DFT results

When SiH2(NHtBu)2 adsorbed on bare monoclinic ZrO2(-111) (molecularly adsorbed at 0.75 per nm²) is calculated with r2SCAN+rVV10, the largest C-N bond length change, adsorbed minus free molecule is 0.037 Å. When antipolar orthorhombic (Pbca) HfO2 with Y on 6.25% of the cation sites, Ti on 3.12% of the cation sites and compensating vacancies on 1.56% of the O sites (stress-free, one quasi-random Hf29Y2TiO63 cell) is calculated with r2SCAN+rVV10, the effective coordination number of yttrium is 6.8, the mean bond length around Y is 2.265 Å, the effective coordination number of hafnium is 6.7, the mean bond length around Hf is 2.128 Å, the effective coordination number of titanium is 5.6 and the mean bond length around Ti is 1.966 Å. When Si<sub>2</sub>H<sub>6</sub> on Cl-precovered Mo(110) (8.9 Cl/nm²) (periodic surface cell of 1.12 square nanometres) is calculated with rev-vdW-DF2 (remark: a rough estimate, and no saddle), the ΔE<sub>pen</sub> of the molecule through the layer, relative to the free gas-phase molecule is 0.44 eV. We ran r2SCAN on MgO in Fm-3m (in shear on (110) along [1-10], other stresses relaxed) (remark: past the first instability in r2SCAN) and found that its Cauchy shear stress τ under 17.5% shear deformation is 14.5 GPa, its Cauchy shear stress τ under 21% shear deformation is 15.5 GPa, its Cauchy shear stress τ under 24.5% shear deformation is 15.9 GPa, its Cauchy shear stress τ under 28% shear deformation is 16.0 GPa and its Cauchy shear stress τ under 31.5% shear deformation is 15.5 GPa. We ran HSE06 ΔSCF on r2SCAN+rVV10 geometries on a surface Al atom (bonded to F and 3 O; 1.6 Å below the adsorbate-free surface's top heavy atom) beside intact adsorbed AlMe3 on amorphous Al2O3 with 7.2 F per nm² (coverage 0.90 per nm²) (remark: its lab check passed, but had no case like this; one small patch, and a learned potential made the glass; the surface is metastable, as it has a lower form; partly dissociated, with a bond stretched by over 18%; at best metastable, as a reacted form is lower; a bond of the surface opens) and found that its Al 2p3/2 chemical shift referenced to the substrate's own Al 2p3/2 line is -0.05 eV. When gaseous HCOOH (10 Pa in 100 Pa N<sub>2</sub>) is calculated with unimolecular rate theory on r2SCAN-D4//PBE0-D3(BJ) (remark: the same calculation in ωB97M-V missed its lab check on main-group rates), the common logarithm of the total one-step unimolecular decomposition rate constant, in s⁻¹, at 100 °C is -24.4, the common logarithm of the total one-step unimolecular decomposition rate constant, in s⁻¹, at 200 °C is -16.7, the common logarithm of the total one-step unimolecular decomposition rate constant, in s⁻¹, at 300 °C is -11.7, the common logarithm of the total one-step unimolecular decomposition rate constant, in s⁻¹, at 400 °C is -8.2 and the temperature at which the total single-step unimolecular decomposition rate constant reaches 0.01 s⁻¹ is 710 °C. When the gas-phase reaction CH3CH2OH + Si(NH2)4 → NH3 + Si(NH2)3(OCH2CH3) (second reactant: a molecular model of an amino group; surface modeled: silicon nitride) is calculated with r2SCAN-D4//ωB97X-D3(BJ) (remark: not checked against measurements), the enthalpy of the singlet transition state relative to the separated reactants at 298 K is 51.3 kJ mol⁻¹. When the gas-phase dissociative electron attachment e⁻ + Mo(NtBu)2(NMe2) → Mo(NtBu)(NMe2) + NtBu⁻ is calculated with ωB97M-V//ωB97X-D3(BJ) (remark: not checked against measurements), the thermodynamic energy threshold E<sub>thr</sub> at 0 K is 4.43 eV. We ran r2SCAN+rVV10 on the etch step (*O)3Hf(OH) + HF(g) → (*O)3HfF + H2O(g) (HF replacing OH; Hf in place of the reacting Si atom) on α-cristobalite SiO<sub>2</sub>(101) surface with 4.9 single silanols/nm² (lateral cell size: 1.63 nm²) (remark: not checked against measurements) and found that its net energy change from isolated reactants to isolated products is -0.48 eV, its relative energy of the adsorbed product state (separated reactants = 0) is -1.22 eV and its energy required to desorb the volatile reaction product is 0.74 eV. When the gas-phase reaction Zr(MeCp)2Me(OMe) + NH3 → Zr(MeCp)2(NH2)(OMe) + CH4 is calculated with CCSD(T)//PBE0-D3(BJ) (remark: not checked against measurements; the barrier from the reactants' complex may be much higher), the one-step activation enthalpy at 298 K relative to the separated reactants is 90.7 kJ mol⁻¹. When the reaction [CH3S]* + HfCp(NMe2)3 → NMe2* + [CH3S]Hf(C5H5)(NMe2)2 (HfCp(NMe2)3 = (cyclopentadienyl)tris(dimethylamido)hafnium) at a full inhibitor layer of methanethiol (bound by MeSH → CH3S* + ½ H2; 6.3 per nm²), less one molecule per cell, on pristine Ru(0001) (1.57 nm² periodic slab model) is calculated with rev-vdW-DF2//r2SCAN+rVV10 (remark: not checked against measurements; the separated products may be too high), the E(separated products) − E(separated reactants) is 1.10 eV. We ran r2SCAN with semicore states on an In atom (bonded to 5 O at 2.03 to 2.24 Å) in amorphous In-Ga-Zn oxide (In:Ga:Zn = 10:1:1) (defect-free, quenched sample 2) (remark: such values missed their lab check, which had only other elements; a learned potential made the glass) and found that its QCC C_Q for In-115 is -276 MHz. We ran transition-state theory with Eckart tunneling on ωB97M-V//ωB97X-D3(BJ) on the gas-phase oxidative addition PtCl2(CO)2 + CH3OH → PtH(CH3O)Cl2(CO)2 (remark: this method missed its lab check on rates; may be far slower at low pressure) and found that its common logarithm of the limiting high-pressure reaction probability per collision at 100 °C is -41.7, its common logarithm of the limiting high-pressure reaction probability per collision at 200 °C is -34.1, its common logarithm of the limiting high-pressure reaction probability per collision at 300 °C is -29.0 and its common logarithm of the limiting high-pressure reaction probability per collision at 400 °C is -25.5. When the reaction CHCCHCHCC* → CHCCH* + CHCC* on Si-terminated PtSi(011) (axes b < a < c) is calculated with harmonic transition-state theory on rev-vdW-DF2 (remark: this method missed its lab check on barriers), the log10 of the rate constant of the forward reaction in s⁻¹ at 200 °C is -9.6, the log10 of the rate constant of the forward reaction in s⁻¹ at 300 °C is -5.6, the log10 of the rate constant of the forward reaction in s⁻¹ at 400 °C is -2.8 and the log10 of the reverse rate constant in s⁻¹ at 300 °C, per site at unit coverages is 0.6. We ran B2GP-PLYP-D3(BJ)//ωB97X-D3(BJ) on the electron-attachment-induced cleavage of vapor-phase GaHCl<sub>2</sub> into neutral GaCl<sub>2</sub> and the atomic hydrogen anion (remark: not checked against measurements) and found that its thermodynamic energy threshold E<sub>thr</sub> at 0 K is 2.70 eV. When the gas-phase ion-pair formation e⁻ + SnEtCl2 → SnCl2⁻ + C2H5⁺ + e⁻ is calculated with ωB97M-V//ωB97X-D3(BJ) (remark: not checked against measurements), the thermodynamic energy threshold E<sub>thr</sub> at 0 K is 7.26 eV. We ran rev-vdW-DF2 on Mo_Zr defect in a free-standing 1T-ZrS<sub>2</sub> monolayer (remark: a lower bound, as the guest's own compounds aren't counted; not checked against measurements) and found that its neutral dopant formation energy in Zr-rich conditions with bcc Mo as the dopant reference is 3.95 eV and its neutral dopant formation energy in S-rich conditions with bcc Mo as the dopant reference is -0.75 eV. When Li on the Zn site in zincite (zinc(II) oxide) ([defect] = 1×10²⁰ cm⁻³, q = -1, ignoring scattering from mobile carriers) is calculated with r2SCAN + T-matrix and Boltzmann transport (remark: this method missed its lab check on dopants that give free carriers; the defect's scattering is probably a little low; the longest shear waves are probably too slow), the mean defect scattering rate of 0.5 THz phonons is 0.016 ns⁻¹ and the mean defect scattering rate of 1 THz phonons is 0.25 ns⁻¹. We ran r2SCAN on CuAu3 in Pm-3m (r2SCAN structure) and found that its Sharvin conductance per unit area through the (001) plane is 0.711 ×10¹⁵ S/m², its Sharvin conductance per unit area through the (110) plane is 0.750 ×10¹⁵ S/m² and its Sharvin conductance per unit area through the (111) plane is 0.732 ×10¹⁵ S/m². When Hf on the As site in α-arsenic tritelluride in C2/m (Wyckoff position 4i, 6-fold coordinated by Te at 2.87 Å on average, Δμ<sub>i</sub> = 0 for all elements (elemental references)) is calculated with r2SCAN+rVV10 with HSE06 band edges (remark: not checked against measurements), the ΔH<sub>f</sub> (E<sub>F</sub> = E<sub>VBM</sub> + E<sub>g</sub>/2) is -2.49 eV and the preferred defect charge q with the electron chemical potential at mid-gap is 1 e. We ran B2GP-PLYP-D3(BJ)//ωB97X-D3(BJ) on the gas-phase dissociation WO2(OMe) → WO2 + OCH3 (remark: not checked against measurements) and found that its bond dissociation energy at 0 K is 4.98 eV. We ran rev-vdW-DF2 on inward transport of nitrogen atoms at the (100)-oriented iridium surface (N coverage 1.7 atoms/nm², from the most stable surface site to the most stable subsurface site up to 2.15 Å deep) (remark: the real surface reconstructs, unlike this one; rough, as the saddle is mainly a motion of other atoms) and found that its barrier zero-point correction ΔZPE is 0.01 eV and its frequency factor at 300 °C is 3.2e+12 s⁻¹. When gaseous PCl5 (name: phosphorus pentachloride) is calculated with r2SCAN-D4//ωB97X-D3(BJ) (remark: this method's mean absolute error is over its lab check's limit), the vertical ionization energy is 10.14 eV. We ran LAK + Boltzmann transport with a constant relaxation time on Ni2Zn3Si in Fd-3m (r2SCAN structure) (remark: the same calculation in r2SCAN missed its lab check on Hall coefficients for a constant mean free path) and found that its low-field Hall coefficient R<sub>0</sub> at T = 295 K is 1.55 ×10⁻¹⁰ m³/C.